Relaxed structures from a DFT study of Mg on Al's site next to a vacancy of O in Al2O3 (R-3c)

They can include metastable forms and reference structures, such as a clean host or a free molecule. Learned potentials proposed many of the starting structures, and made any amorphous part.

A periodic cell (Al75MgO113, charge +1), relaxed in HSE06:
189
Lattice="4.7596 10.9917 -4.3321 7.1393 -9.6178 -4.3321 -11.8989 -1.374 -4.3321" pbc="T T T"
Al -0.005 0.003 -11.077
Al -0.004 -2.745 -10.587
Al -2.381 1.373 -10.591
Al 2.37 1.373 -10.59
O -0.922 -4.13 -9.758
O -3.108 -2.861 -9.753
O -0.729 -1.261 -9.759
O -3.314 -0.007 -9.757
O 6.222 -0.003 -9.765
O -0.718 1.281 -9.78
O -3.095 5.395 -9.758
O -3.115 -5.378 -9.735
O 1.647 -2.861 -9.748
O 4.024 -1.257 -9.737
O 1.456 0.003 -9.75
O 4.029 1.265 -9.746
O -3.101 2.867 -9.75
O 1.649 2.867 -9.748
O -0.912 4.144 -9.75
Al -4.765 -5.502 -8.913
Al 0 -5.498 -8.911
Al -2.375 -1.371 -8.894
Al 2.369 -1.375 -8.901
Al 7.134 -1.371 -8.901
Al -4.753 2.746 -8.901
Al 4.772 2.741 -8.896
Al -0.014 2.75 -8.91
Al -2.405 6.861 -8.902
Al -4.759 -8.241 -8.423
Al -2.363 -4.117 -8.429
Al 2.373 -4.125 -8.42
Al -4.764 0.001 -8.429
Al 0.001 0.015 -8.44
Al 4.751 -0.004 -8.411
Al 9.52 0.001 -8.424
Al 2.38 4.038 -8.412
Al -2.381 4.126 -8.427
Al -4.766 8.249 -8.416
O -1.647 -0.033 -7.673
O -3.834 -9.611 -7.583
O -1.644 -8.359 -7.577
O -6.409 -8.348 -7.588
O 0.732 -6.766 -7.579
O -4.024 -6.736 -7.574
O -6.202 -5.469 -7.572
O -1.455 -5.506 -7.584
O 3.302 -5.495 -7.577
O 0.723 -4.24 -7.576
O 5.49 -4.229 -7.586
O -1.645 -2.666 -7.589
O -6.495 -2.642 -7.611
O 3.104 -2.64 -7.587
O 7.866 -2.637 -7.588
O -3.884 -1.412 -7.602
O 0.919 -1.37 -7.585
O 5.682 -1.379 -7.589
O 10.439 -1.375 -7.59
O -6.412 -0.126 -7.565
O 3.105 -0.117 -7.578
O 7.866 -0.116 -7.59
O -4.038 1.493 -7.587
O 0.735 1.498 -7.589
O 5.493 1.477 -7.581
O 10.246 1.487 -7.594
O 3.312 2.72 -7.573
O 8.066 2.744 -7.584
O -6.214 2.75 -7.574
O -1.452 2.77 -7.586
O -4.03 4.019 -7.588
O 0.734 4.016 -7.584
O 5.496 3.998 -7.572
O -6.413 5.609 -7.581
O -1.642 5.631 -7.603
O -3.845 6.867 -7.583
O 0.949 6.893 -7.648
O -6.415 8.134 -7.586
O -1.716 8.137 -7.559
O -4.036 9.732 -7.575
O -4.002 -4.185 -7.524
O 3.122 5.523 -7.512
Al -4.899 -2.728 -6.899
Al 4.753 -2.748 -6.752
Al -2.382 1.393 -6.75
Al -7.128 -6.867 -6.744
Al -2.365 -6.874 -6.745
Al 2.384 -6.869 -6.735
Al -0.01 -2.74 -6.743
Al 9.517 -2.742 -6.738
Al -7.138 1.381 -6.737
Al 2.375 1.358 -6.73
Al 7.143 1.37 -6.739
Al -4.767 5.494 -6.737
Al -0.003 5.488 -6.742
Al 4.795 5.474 -6.706
Al -2.407 9.64 -6.711
Al 2.376 -9.604 -6.251
Al -4.735 -5.485 -6.251
Al 0.008 -5.509 -6.273
Al 4.76 -5.504 -6.263
Al -7.165 -1.355 -6.266
Al 2.367 -1.385 -6.261
Al 7.141 -1.373 -6.26
Mg -2.306 -1.255 -6.287
Al 0.002 2.745 -6.258
Al -9.522 2.751 -6.252
Al -4.755 2.751 -6.255
Al 7.143 6.873 -6.262
Al 4.763 2.739 -6.248
Al -2.402 6.87 -6.24
Al 2.389 6.872 -6.186
O 4.029 -9.743 -5.431
O 1.649 -8.136 -5.41
O 6.413 -8.134 -5.418
O -0.923 -6.875 -5.403
O 3.837 -6.873 -5.415
O -3.084 -5.588 -5.4
O 1.647 -5.62 -5.412
O 6.41 -5.608 -5.414
O -0.753 -4.035 -5.408
O 4.035 -4.02 -5.416
O -5.393 -3.944 -5.41
O 1.475 -2.781 -5.421
O -8.04 -2.744 -5.414
O 6.22 -2.744 -5.405
O -10.24 -1.486 -5.407
O -5.384 -1.541 -5.433
O -0.635 -1.517 -5.374
O 4.02 -1.496 -5.43
O -7.86 0.105 -5.403
O 1.659 0.112 -5.412
O 6.393 0.105 -5.42
O -3.139 0.213 -5.388
O -10.442 1.378 -5.41
O -5.689 1.374 -5.413
O -0.916 1.373 -5.423
O 3.834 1.375 -5.41
O -7.87 2.633 -5.414
O 1.653 2.639 -5.414
O 6.409 2.632 -5.41
O -3.105 2.673 -5.422
O -5.489 4.234 -5.414
O -0.725 4.244 -5.422
O 4.043 4.227 -5.396
O -3.304 5.5 -5.416
O 1.453 5.501 -5.42
O 6.225 5.498 -5.411
O -0.721 6.768 -5.443
O 4.039 6.759 -5.412
O 1.647 8.354 -5.427
O 6.423 8.356 -5.41
O 3.835 9.602 -5.432
Al 4.763 -8.247 -4.579
Al 2.378 -4.142 -4.576
Al -9.522 0.003 -4.568
Al -4.74 0.02 -4.583
Al 0.008 -0.001 -4.572
Al 4.734 -0.001 -4.596
Al -2.38 4.13 -4.575
Al 2.384 4.116 -4.566
Al 4.769 8.246 -4.566
Al -2.226 -4.333 -4.414
Al 2.386 -6.876 -4.087
Al 4.725 -2.772 -4.122
Al 0.038 -2.729 -4.101
Al -7.132 1.371 -4.091
Al -2.385 1.38 -4.101
Al 2.374 1.378 -4.086
Al -0.001 5.493 -4.09
Al 4.761 5.492 -4.072
Al -4.895 -2.753 -3.979
O -1.668 -2.893 -3.303
O -3.992 -1.32 -3.32
O -6.201 -0.026 -3.262
O -1.455 -0.008 -3.256
O -1.651 2.862 -3.251
O 3.113 -5.384 -3.25
O 0.913 -4.131 -3.247
O 3.1 -2.866 -3.25
O 0.742 -1.263 -3.225
O 3.29 0.007 -3.244
O -4.036 1.252 -3.226
O 0.728 1.262 -3.247
O 3.108 2.859 -3.242
O 0.923 4.123 -3.248
O 3.102 5.386 -3.249
Al -2.368 -1.378 -2.416
Al 2.381 -1.375 -2.402
Al -0.001 2.745 -2.408
Al 0.006 -0.002 -1.926

A periodic cell (Al75MgO113, charge -1), relaxed in HSE06:
189
Lattice="4.7596 10.9917 -4.3321 7.1393 -9.6178 -4.3321 -11.8989 -1.374 -4.3321" pbc="T T T"
Al -0.002 -0.003 -11.067
Al -0.005 -2.745 -10.586
Al -2.38 1.362 -10.582
Al 2.381 1.373 -10.589
O -3.11 -5.39 -9.751
O -0.916 -4.14 -9.771
O -3.103 -2.866 -9.756
O -0.726 -1.26 -9.756
O 4.033 -1.26 -9.752
O -3.309 -0.007 -9.752
O 1.463 0.001 -9.751
O 6.22 0.001 -9.752
O -0.717 1.273 -9.769
O 4.034 1.263 -9.75
O 1.651 -2.859 -9.749
O -3.108 2.855 -9.747
O 1.655 2.86 -9.75
O -0.923 4.12 -9.748
O -3.111 5.379 -9.745
Al -4.758 -5.5 -8.908
Al 0.002 -5.495 -8.906
Al 2.379 -1.371 -8.904
Al 7.143 -1.375 -8.908
Al -4.761 2.742 -8.902
Al 0.003 2.745 -8.905
Al 4.754 2.751 -8.904
Al -2.383 6.866 -8.903
Al -2.375 -1.377 -8.833
Al -4.759 -8.249 -8.425
Al -2.373 -4.122 -8.43
Al 2.376 -4.119 -8.42
Al -4.759 -0.011 -8.426
Al -0.01 0 -8.424
Al 4.763 0.001 -8.426
Al 9.52 -0.002 -8.426
Al -2.379 4.112 -8.418
Al 2.381 4.144 -8.423
Al -4.76 8.245 -8.422
O -3.833 -9.621 -7.585
O -6.411 -8.357 -7.584
O -1.65 -8.358 -7.583
O -4.032 -6.764 -7.584
O 0.727 -6.757 -7.58
O -6.218 -5.502 -7.585
O -1.459 -5.506 -7.587
O 3.301 -5.488 -7.573
O -4.032 -4.244 -7.583
O 0.73 -4.234 -7.581
O 5.492 -4.234 -7.581
O -1.621 -2.679 -7.631
O -6.424 -2.641 -7.585
O 3.117 -2.635 -7.588
O 7.869 -2.638 -7.584
O -3.891 -1.403 -7.629
O 0.935 -1.372 -7.586
O 5.684 -1.375 -7.587
O 10.444 -1.376 -7.587
O -6.417 -0.111 -7.584
O -1.641 -0.082 -7.633
O 3.115 -0.11 -7.584
O 7.868 -0.113 -7.587
O -4.038 1.487 -7.583
O 0.736 1.487 -7.587
O 5.488 1.489 -7.585
O 10.247 1.485 -7.585
O -1.457 2.742 -7.579
O 8.061 2.746 -7.581
O -6.22 2.751 -7.582
O 3.302 2.753 -7.584
O -4.033 4.013 -7.584
O 0.727 4.009 -7.582
O 5.487 4.013 -7.58
O -6.408 5.608 -7.585
O -1.654 5.603 -7.579
O 3.106 5.614 -7.579
O -3.836 6.871 -7.581
O 0.908 6.859 -7.557
O -6.408 8.132 -7.583
O -1.644 8.129 -7.589
O -4.026 9.729 -7.582
Al -4.77 -2.751 -6.76
Al -7.138 -6.875 -6.736
Al -2.38 -6.872 -6.738
Al 2.374 -6.862 -6.732
Al -0.022 -2.73 -6.738
Al 4.763 -2.746 -6.741
Al 9.521 -2.746 -6.739
Al -2.379 1.323 -6.738
Al -7.137 1.377 -6.74
Al 2.381 1.375 -6.742
Al 7.141 1.371 -6.736
Al -4.761 5.496 -6.737
Al -0.004 5.487 -6.732
Al 4.752 5.501 -6.745
Al -2.372 9.615 -6.744
Al 2.382 -9.61 -6.259
Al -4.76 -5.498 -6.261
Al -0.006 -5.485 -6.258
Al 4.761 -5.499 -6.259
Al -7.138 -1.373 -6.263
Al 2.376 -1.382 -6.257
Al 7.148 -1.371 -6.255
Al -9.52 2.747 -6.261
Al -4.747 2.746 -6.255
Al -0.008 2.739 -6.261
Al 4.76 2.751 -6.26
Al -2.378 6.871 -6.259
Al 2.38 6.866 -6.281
Al 7.138 6.867 -6.257
Mg -2.44 -1.467 -6.119
O 4.031 -9.729 -5.414
O 1.646 -8.131 -5.408
O 6.413 -8.134 -5.415
O -0.922 -6.867 -5.417
O 3.838 -6.867 -5.408
O -3.115 -5.616 -5.419
O 1.65 -5.612 -5.412
O 6.412 -5.611 -5.417
O -5.505 -4.021 -5.428
O -0.732 -4.011 -5.416
O 4.04 -4.014 -5.413
O 1.494 -2.771 -5.419
O -8.06 -2.746 -5.414
O 6.22 -2.748 -5.416
O -10.243 -1.485 -5.409
O -5.478 -1.487 -5.42
O -0.62 -1.509 -5.379
O 4.032 -1.489 -5.419
O -7.868 0.11 -5.416
O 1.666 0.116 -5.414
O 6.393 0.112 -5.436
O -3.148 0.208 -5.376
O -10.44 1.372 -5.417
O -5.693 1.383 -5.413
O -0.916 1.371 -5.414
O 3.839 1.378 -5.417
O -7.871 2.635 -5.417
O 1.65 2.637 -5.417
O 6.407 2.636 -5.417
O -3.105 2.672 -5.415
O -5.486 4.234 -5.416
O -0.726 4.234 -5.413
O 4.03 4.233 -5.416
O -3.303 5.504 -5.414
O 1.457 5.494 -5.411
O 6.217 5.493 -5.416
O -0.733 6.756 -5.41
O 4.031 6.758 -5.417
O 1.653 8.355 -5.418
O 6.416 8.353 -5.409
O 3.839 9.619 -5.411
Al 4.76 -8.245 -4.57
Al 2.386 -4.128 -4.573
Al -2.444 -4.048 -4.636
Al -9.518 -0.001 -4.572
Al -4.758 0.013 -4.573
Al 0.005 -0.009 -4.579
Al 4.757 -0.001 -4.579
Al -2.38 4.129 -4.574
Al 2.379 4.122 -4.576
Al 4.76 8.243 -4.573
Al 2.378 -6.873 -4.089
Al -4.738 -2.764 -4.116
Al 4.758 -2.753 -4.094
Al 0.01 -2.741 -4.099
Al -7.139 1.377 -4.093
Al -2.395 1.378 -4.1
Al 2.38 1.373 -4.095
Al 0.004 5.496 -4.092
Al 4.759 5.497 -4.095
O -4.026 -1.26 -3.258
O -6.217 0.001 -3.252
O 3.109 2.859 -3.25
O 3.106 5.381 -3.254
O 3.11 -5.388 -3.248
O 0.927 -4.122 -3.247
O -1.649 -2.852 -3.245
O 3.116 -2.865 -3.243
O 0.746 -1.262 -3.224
O -1.454 0.002 -3.247
O 3.303 0 -3.25
O -4.041 1.276 -3.222
O 0.733 1.262 -3.248
O -1.653 2.861 -3.247
O 0.921 4.119 -3.249
Al -2.378 -1.372 -2.411
Al 2.387 -1.376 -2.402
Al -0.001 2.743 -2.409
Al 0.005 -0.005 -1.93
